Task: estimate the r2SCAN ΔSCF on r2SCAN+rVV10 geometries result for a surface Si atom (bonded to F and 2 Si, and to C of the adsorbate; 1.4 Å below the adsorbate-free surface's top heavy atom) beside reacted pyridine (inserted into a surface Si-Si bond) on Si(100)-(2×1), with one F on each dimer atom (coverage 0.85 per nm²) (remark: other products may be lower).
Answer: Si 2p3/2 core-electron binding energy (CEBE) from the adsorbate-free substrate's vacuum level on a scale anchored to one measured line 106.61 eV, Si 2p3/2 chemical shift referenced to the substrate's own Si 2p3/2 line 1.07 eV, initial-state contribution to the substrate-referenced silicon 2p3/2 binding-energy shift 0.57 eV and final-state contribution to the Si 2p3/2 core-level shift relative to the substrate peak 0.50 eV

Q: What does r2SCAN+rVV10 on rescaled r2SCAN geometries give for I migration by the interstitial mechanism in Cu (Fm-3m) (at rest I takes a site of Cu and pushes that atom out) (remark: not checked against measurements; the small cell strains the interstitial, raising its energy; the small cell strains the saddle, raising its energy)?
A: The activation barrier for 3D migration neglecting zero-point vibrational energy is 1.03 eV and the 3D diffusion barrier with r2SCAN zero-point correction is 1.03 eV.

Q: What does DD-PBE0 on HSE06 geometries give for a vacancy on the Al sublattice (V_Al) in theta-Al2O3 (charge -2, spin 1/2, on the Al site with 4 O at a mean 1.77 Å, about Cs symmetry, nucleus: O with 2 Al at 1.89 to 1.90 Å, with the most spin)?
A: The isotropic hyperfine interaction with the oxygen-17 nucleus is -53.5 MHz, the anisotropic part b of the ¹⁷O hyperfine interaction (A∥ = a_iso + 2b) is -135 MHz, the ¹⁷O nuclear quadrupole coupling e²Qq/h is -15.8 MHz and the spin density integrated over the atom's Voronoi cell is 0.919 electrons.

Task: estimate the HSE06-D3(BJ)//r2SCAN+rVV10 result for the reaction Ni* + 2 Cl* + 2 pyridine(g) → NiCl2(py)2(g) (py = pyridine) at the added Ni atom (originally bonded to 4 Cl) on NiCl2(10-14) with an extra NiCl2 formula unit (1.44 nm² cell) (remark: not checked against measurements; a structure isn't fully relaxed; another spin state is close in energy).
Answer: energy of the overall reaction per atom removed -1.17 eV

Q: What does B2GP-PLYP-D3(BJ)//ωB97X-D3(BJ) give for dissociative electron capture by gaseous HfCl(OH)3 to give Hf(OH)3⁻ and atomic chlorine (remark: not checked against measurements)?
A: The reaction threshold energy from thermochemistry at 0 K is 4.92 eV.

Task: estimate the HISS result for the F_O defect in a-Ga-Zn-O (Ga/Zn = 2/1) (at an O site originally bonded to Ga at 1.81 Å, Ga at 1.88 Å, Zn at 1.99 Å, Fermi level at the conduction band minimum, against ½F2 and ½O2) (remark: a learned potential made the glass; not checked against measurements; one site in one model).
Answer: charged-state formation energy (q = +1) 0.52 eV and charged-state formation energy (q = -1) -0.07 eV

Q: What does PBEsol give for Pt solute substituting for W at the edge dislocation with Burgers vector 1/2⟨111⟩ in W (Im-3m, No. 229) (Burgers vector 1/2⟨111⟩, line along ⟨112⟩, glide plane (110), one defect per 7.7 Å of line)?
A: The shortest bond length of Pt at the dislocation core is 2.53 Å, the Löwdin charge on Pt at the dislocation core is 0.44 e, the distance of the lowest-energy site from the dislocation core centre is 1.0 Å and the ΔV/V (Voronoi) of its most favorable site in the clean core is -2.8 %.

Task: estimate the r2SCAN result for a Zn atom (bonded to 4 O; 3.84 Å from the defect) at an O vacancy (charge +2; the missing O was bonded to 3 In and 2 Zn; nearest metals Zn at 2.2 Å, In at 2.4 Å, In at 2.4 Å, Zn at 2.4 Å and In at 2.6 Å) in amorphous In-Zn mixed oxide with a molar In-to-Zn ratio of 1:2 (remark: not checked against measurements; a learned potential made the glass; without the cell's charged background, about 0.2 eV higher per unit of positive charge; with the core hole its sign may differ).
Answer: initial-state zinc 1s core-electron binding energy minus its mean value in the film without defects 0.29 eV and Zn 1s binding energy shift in the initial-state approximation, relative to the same atom without the defect 0.09 eV

Q: What does optB88-vdW//r2SCAN+rVV10 give for the reaction [CH3S]* + MoO2Cl2 → Cl* + [CH3S]MoO2Cl at a full inhibitor layer of methanethiol (bound by MeSH → CH3S* + ½ H2; 7.8 per nm²) on bare Mo(110) (1.54 nm² cell) (remark: not checked against measurements; an unconfirmed saddle; the adsorbed precursor is ionized, so this holds only at about one per cell)?
A: The energy barrier with respect to the adsorbed state is 1.86 eV.

Task: estimate the HSE06 result for an O vacancy (charge +1; the missing O was bonded to 3 In and 1 Zn; nearest metals In at 2.0 Å, Zn at 2.1 Å, In at 2.2 Å, In at 2.6 Å and Zn at 3.6 Å) in amorphous mixed oxide of indium, gallium and zinc in the atomic proportions 2:1:2 (remark: not checked against measurements; a learned potential made the glass).
Answer: energy relative to the average of the two neighboring charge states (positive if this form is never stable) 0.99 eV

Q: What does r2SCAN-D4/SMD//B3LYP-D4 give for the aqueous cleavage of the Si-N bond of SiF3-N(SiH3)2 (a cluster model of silicon nitride) by NH2O⁻ (3 further explicit waters, etchant at 1 mol/L, associative path) (remark: this method missed its lab check; in ωB97M-V/SMD it lies below a neighboring minimum, so is no barrier from that side)?
A: The G_rel of the 6th TS (Si–N bond scission, T = 25 °C, zero at separated reactants) is -62.5 kJ/mol.

Q: What does r2SCAN ΔSCF give for an O atom (of a hydroxyl; neighbours Zn at 2.06 Å (which has 4 O), In at 2.28 Å (6 O), In at 2.29 Å (6 O); H at 0.972 Å; 0.97 Å from the defect) at interstitial H (charge +1; as a hydroxyl; nearest metals Zn at 2.5 Å, In at 2.6 Å, In at 2.6 Å, Zn at 2.6 Å and Zn at 2.9 Å) in amorphous In-Zn mixed oxide with a molar In-to-Zn ratio of 1:1 (remark: a learned potential made the glass; includes a lasting rearrangement of the glass; without the cell's charged background, about 0.2 eV higher per unit of positive charge)?
A: The O 1s core-level binding energy shift relative to the O average in the defect-free film is 1.71 eV.

Task: estimate the r2SCAN+rVV10 result for the etch step *ReBr2 + *Br → ReBr3(g) (the Re is an adatom, and takes Br from the terrace) on (0001) surface of rhenium carrying 3.8 Br per nm² on the terrace (1.05 nm² cell) (remark: not checked against measurements; other bonds change too; the open-shell product is less sure).
Answer: effective barrier including desorption, defined as the largest rise from any state to a later state 6.57 eV

Task: estimate the r2SCAN + transition-state theory with r2SCAN vibrations result for ScSi (scandium silicide) (Cmcm, No. 63) (0.2 at.% excess Sc) (remark: this method missed its lab check on diffusion in compounds; a lower path may exist).
Answer: Ea of Si net-transport diffusivity (not tracer) at 300 °C, ∥ c 1.14 eV, base-10 logarithm of the net-transport diffusion coefficient of silicon along [001], as distinct from its tracer value, in cm²/s at 100 °C -18.2, base-10 logarithm of the net-transport diffusion coefficient of silicon along [001], as distinct from its tracer value, in cm²/s at 300 °C -12.9, base-10 logarithm of the net-transport diffusion coefficient of silicon along [001], as distinct from its tracer value, in cm²/s at 400 °C -11.4, pre-exponential factor of the net-transport (non-tracer) diffusion coefficient of Si along the c axis 0.001 cm²/s and activation volume for net-transport (non-tracer) diffusion of Si along the c axis 0.40 atomic volumes

Q: What does ωB97X-D3(BJ) give for gaseous Ru(acac)(cod) (name: (acetylacetonato)(1,5-cyclooctadiene)ruthenium)?
A: The Hirshfeld atomic charge of Ru is 0.45 e, the Hirshfeld charge on the 2,4-pentanedionato ligand is -0.26 e, the Hirshfeld charge on the 1,5-cyclooctadiene ligand is -0.19 e, the Hirshfeld atomic spin population of ruthenium is 0.96, the Hirshfeld spin population on the acetylacetonato ligand is 0.02 and the Hirshfeld spin population on the 1,5-cyclooctadiene ligand is 0.02.

Task: estimate the B2GP-PLYP-D3(BJ)//ωB97X-D3(BJ) result for the gas-phase electron-impact dissociative ionization (CF3CO)2O + e⁻ → F⁺ + CF3C(O)OC(O)CF2 + 2e⁻ (parent molecule: trifluoroacetic anhydride) (remark: this method's mean absolute error is over its lab check's limit).
Answer: reaction threshold energy from thermochemistry at 0 K 22.23 eV

Task: estimate the rev-vdW-DF2//r2SCAN+rVV10 result for the etch reaction SrF2(s) + Hacac(g) → SrF(acac)(g) + HF(g) of SrF2(s) (Fm-3m) (remark: only r2SCAN+rVV10 has a lab check's verdict).
Answer: energy of the overall reaction per atom removed 3.78 eV

Q: What does ωB97M-V//ωB97X-D3(BJ) give for the splitting of a free, rearranged CH2I2⁺ ion into neutral CH2I and a singly charged iodine cation (remark: not checked against measurements)?
A: The reaction energy for dissociation at 0 K is 3.32 eV.

Q: What does CCSD(T)//ωB97X-D3(BJ) give for the gas-phase dissociative electron attachment e⁻ + SnH3(iPr) → SnH3⁻ + iPr (remark: not checked against measurements)?
A: The reaction threshold energy from thermochemistry at 0 K is 0.75 eV.

Task: estimate the HSE06 + transition-state theory with r2SCAN prefactors result for a-InGaZnO4 (cooled at 3 K/ps) with interstitial H (mean over samples) (remark: a learned potential made the glass; the activation energy is too high, to judge by measurements).
Answer: activation energy of diffusion for the defect in the +1 charge state, 100–400 °C 1.23 eV

Task: estimate the r2SCAN+rVV10//rev-vdW-DF2 result for CH3C(CH)NCCH3(ads) → CH3C(CH)N(ads) + CH3C(ads) on CoSi2(111) with Si termination (remark: not checked against measurements).
Answer: ΔEr (each adsorbed species calculated separately) 0.16 eV

Q: What does HSE06 give for an Hf atom in an interstitial position near the boundary between monoclinic HfO2(001) and amorphous SiO2 (1.1 Å into the amorphous SiO2 from interface 2, bonded to 5 O at charge +4, bonded to 6 O at charge -2) (remark: one site in one model; one charge is only metastable; includes a wider rearrangement of the stack; the defect moves or rebonds away from this site; this method missed its lab check; includes rebonding)?
A: The vertical charge-transition level from -1 to 0, measured from the m-HfO2 valence-band maximum is 3.53 eV, the ionic relaxation energy in charge state 0 after a vertical transition from charge state -1 is 2.24 eV and the offset ΔQ of the potential energy minima in the configuration coordinate diagram, 0/-1 is 11.6 amu^½ Å.

Task: estimate the r2SCAN with spin–orbit coupling + Boltzmann transport with a constant mean free path result for B82-Zr2Al (P63/mmc) (r2SCAN structure) (remark: the same calculation in r2SCAN missed its lab check).
Answer: single-band carrier concentration at 295 K from the absolute value of the mean RH 5.66 ×10²² cm⁻³ and 295 K Hall mobility per nm of MFP 0.867 cm2/V·s

Q: What does HSE06 ΔSCF on r2SCAN+rVV10 geometries give for a surface Si atom (bonded to 3 O, and to N of the adsorbate; 1.4 Å below the adsorbate-free surface's top heavy atom) beside reacted SiH(NMe2)3 (split into C4H13N2Si (on O) and C2H6N (on Si)) on amorphous SiO2 after drying, with 1.4 free OH/nm² and exposed, strained Si centers (coverage 0.69 per nm²) (remark: its lab check passed, but had no case like this; one small patch, and a learned potential made the glass; the surface is metastable, as it has a lower form; other products may be lower)?
A: The Si 2p3/2 core-electron binding energy (CEBE) from the adsorbate-free substrate's vacuum level on a scale anchored to one measured line is 108.40 eV and the Si 2p3/2 chemical shift referenced to the substrate's own Si 2p3/2 line is -0.45 eV.

Task: estimate the r2SCAN result for a Zn atom (bonded to 4 O; to 5 O without the defect; 3.49 Å from the defect) at interstitial H (charge -1; as H on metal; nearest metals In at 1.8 Å, In at 2.5 Å, In at 2.9 Å, Zn at 3.3 Å and Zn at 3.5 Å) in amorphous mixed oxide of indium, gallium and zinc in the atomic proportions 4:1:1 (remark: such values missed their lab check; a learned potential made the glass; usually not the lowest form at this charge; includes a lasting rearrangement of the glass).
Answer: ⁶⁷Zn NMR quadrupolar coupling parameter C_Q -21.5 MHz and EFG asymmetry parameter η 0.43

Q: What does rev-vdW-DF2 give for solid Ir(C16H27)(C2H4)2 (C16H27 has SMILES Cc1c(C(C)C)c(C(C)C)[c-](C)c1C(C)C) (molecular crystal, space group P21/c, 4 formula units per primitive cell, hypothetical packing copied from the Rh analogue)?
A: The calculated density is 1.670 g/cm^3 and the length of the unique-axis lattice vector is 16.256 Å.

Task: estimate the HSE06 result for phosphorus replacing a dangling-bond carbon atom back-bonded to three silicon atoms close to the interface of SiO2 with the polar surfaces of 4H-SiC (0.9 Å into the 4H-SiC from interface 2, the C face, (000-1), of 4H-SiC against SiO2) (remark: one site in one model; shallow levels aren't counted).
Answer: stable charge state q for all Fermi levels in the 4H-SiC gap 0.00 e

Q: What does HSE06+rVV10 on r2SCAN+rVV10 geometries give for one Cu atom on substrate-free monolayer 1H-MoS2 with an isolated O_S point defect in the top S sublayer (remark: the same calculation in r2SCAN+rVV10 missed its lab check)?
A: The E_bind at the most favourable binding site, free-atom reference, positive when bound is 1.40 eV, the relative energy of the permeation transition state (reference: isolated atom) is 2.88 eV, the ΔE_min (ref. adatom on pristine sheet) is -0.03 eV and the transition-state energy for passing through the sheet, relative to an adatom on the pristine sheet is 4.25 eV.

Q: What does r2SCAN+rVV10 with HSE06 band edges give for an interstitial Ru atom (Ru_i) in In3AlAs4 (indium aluminum arsenide) (P-43m, No. 215) (an ordered alloy) (remark: a lower state may be missing)?
A: The zero-phonon transition energy for electron capture by the q = +2 defect is 0.66 eV, the E_rel (e⁻ capture at q = +2) is 0.20 eV, the avg. phonon energy (e⁻ capture at q = +2) is 19 meV, the lower-bound Huang-Rhys factor for capture of an electron by the defect with charge +2 is 10.6, the classical barrier for nonradiative electron capture in the +2 charge state is 0.26 eV and the emission FWHM at 300 K for electron capture in charge state +2 is 0.25 eV.

Task: estimate the r2SCAN+rVV10//rev-vdW-DF2 result for cyclo[CH2CH2CH2CHCH] adsorbed on Si/Ti-terminated C54-TiSi2(131) (axes a < b < c) (remark: the same calculation in rev-vdW-DF2 missed its lab check on binding energies).
Answer: ΔG of adsorption at 200 °C and a pressure of 10 Pa, harmonic adsorbate model -0.01 eV, ΔG of adsorption at 300 °C and a pressure of 10 Pa, harmonic adsorbate model 0.27 eV and ΔG of adsorption at 400 °C and a pressure of 10 Pa, harmonic adsorbate model 0.55 eV

Task: estimate the rev-vdW-DF2 result for solid Zr(C17H16)(Me)2 (C17H16 has SMILES CC(C)(c1ccc[cH-]1)c1cc[c-]2ccccc12) (molecular crystal, space group P-1, 2 formula units per primitive cell).
Answer: calculated density 1.507 g/cm^3

Task: estimate the rev-vdW-DF2//r2SCAN+rVV10 result for the reaction SiH4(g) → SiH3* + H* (dissociative adsorption; SiH3 goes to the P atom and H to the Ge atom) at the two atoms of one dimer (bare Ge and bare P) on clean germanium (001) surface with a 2×1 reconstruction (2.56 nm² cell) (remark: r2SCAN+rVV10 missed its lab check on barriers).
Answer: activation energy with respect to the adsorbed reactant 0.53 eV, saddle-point energy relative to the separated reactants 0.22 eV, barrier for the reverse reaction 1.32 eV and effective energy barrier (largest climb from any state to any later state on the path) 0.53 eV